Calculated properties

Within DFT (r2SCAN), the point defect Hf_La in tetragonal Cu2La2O5 [P4_2/m, #84] (site fraction 1/8) (remark: doubtful) is found to have a substitution energy of -0.02 eV.

The point defect Br_Se in tetragonal Ga2Se2Te [I4_1md, #109] (site fraction 1/16) was studied in OFR2 (remark: doubtful: it includes the strain energy of another functional's geometry), where its substitution energy equals 1.16 eV.

The point defect Pb_Ba in rhombohedral BaF6Os [R-3m, #166] (site fraction 1/4) was studied in DFT (r2SCAN), where its substitution energy equals 5.53 eV.

The point defect Ag_Mg (site 2 of 2) in tetragonal Ba5CaMg4 [P4/mmm, #123] (site fraction 1/16) was studied in BEEF-vdW (remark: doubtful: it includes the strain energy of another functional's geometry), where its substitution energy equals -0.38 eV.

Ni substituting for W in delta-WN [P-6m2] (1 in 18) was studied in DFT-PBEsol, where its substitution energy equals -1.04 eV.

The point defect Al_Sc in rock-salt scandium monoselenide [Fm-3m, #225] (site fraction 1/16) was studied in DFT-PBEsol (remark: doubtful), where its substitution energy equals 2.34 eV.

Within DFT (r2SCAN), the point defect I_Cl (site 2 of 4) in monoclinic CCl8Sc5 [C2/m, #12] (site fraction 1/16) is found to have a substitution energy of 1.59 eV.

The point defect Hf_Sc in hexagonal Al3RuSc3Sn2 [P-62m, #189] (site fraction 1/9) was studied in r2SCAN+SOC (remark: doubtful: it includes the strain energy of another functional's geometry), where its substitution energy equals 0.64 eV.

P substituting for O (next to 2 Ge) in Ba2CuGe2O7 [P-421m] (1 in 28) was studied in optB86b-vdW (remark: doubtful: it includes the strain energy of another functional's geometry), where its substitution energy equals 5.33 eV.

The point defect I_Se (site 3 of 4) in 6R-tantalum diselenide (site fraction 1/16) was studied in DFT (r2SCAN) (remark: doubtful: it includes the strain energy of another functional's geometry), where its substitution energy equals 0.23 eV.

Within hybrid DFT (HSE06), the point defect Cu_Ge in rutile germanium dioxide (site fraction 1/8) (remark: doubtful: it includes the strain energy of another functional's geometry) is found to have a substitution energy of 6.70 eV.

The point defect Bi_Sb in rhombohedral GeHf2Sb [R3m, #160] (site fraction 1/13) was studied in hybrid DFT (HSE06), where its substitution energy equals 0.75 eV.

Within r2SCAN+rVV10, the point defect Fe_Ti in monoclinic Te4TiZr [P2/m, #10] (site fraction 1/4) is found to have a substitution energy of 2.85 eV.

The point defect Bi_Ta in orthorhombic Pd2Ta [Immm, #71] (site fraction 1/9) was studied in r2SCAN+SOC (remark: doubtful: it includes the strain energy of another functional's geometry), where its substitution energy equals 1.98 eV.

Within hybrid DFT (HSE06), the point defect Lu_Sc (14-fold site) in cubic PdSc2 [Fd-3m, #227] (site fraction 1/16) (remark: doubtful: it includes the strain energy of another functional's geometry) is found to have a substitution energy of 0.08 eV.

The point defect Ga_Zn in tetragonal AlCuPdZn [P4mm, #99] (site fraction 1/8) was studied in MACE-MPA-0 (machine-learned potential), where its substitution energy equals 0.02 eV.

Within vdW-DF-C09, the point defect Sn_In in orthorhombic indium arsenate [Cmcm, #63] (site fraction 1/8) (remark: doubtful: it includes the strain energy of another functional's geometry) is found to have a substitution energy of 0.79 eV.

Ta substituting for Y (site 1 of 3) in Y5Ag [P4/mmm] (1 in 20) was studied in hybrid DFT (HSE06) (remark: doubtful), where its substitution energy equals 1.21 eV.

Within r2SCAN+D3(BJ)+SOC, Te substituting for As (site 5 of 6) in In7As6Sb [P1] (1 in 12) (remark: doubtful: it includes the strain energy of another functional's geometry) is found to have a substitution energy of 0.52 eV.

Within hybrid DFT (HSE06), the point defect As_Co (site 2 of 2) in C14 Laves phase Co2Ta (site fraction 1/24) (remark: doubtful: it includes the strain energy of another functional's geometry) is found to have a substitution energy of -1.65 eV.

Within DFT (r2SCAN), W substituting for Ga in zinc-blende GaP [F-43m] (1 in 16) is found to have a substitution energy of 3.11 eV.

Within DFT (LDA), the point defect Si_Al in L21 AlCu2Ti (site fraction 1/8) (remark: doubtful: it includes the strain energy of another functional's geometry) is found to have a substitution energy of 0.44 eV.

The point defect Ta_Fe in B2 iron monosilicide (site fraction 1/16) was studied in DFT (r2SCAN), where its substitution energy equals 3.06 eV.

The point defect N_O (3-fold site) in orthorhombic CuO2Sr [Cmcm, #63] (site fraction 1/16) was studied in hybrid DFT (HSE06) (remark: doubtful: it includes the strain energy of another functional's geometry), where its substitution energy equals 3.47 eV.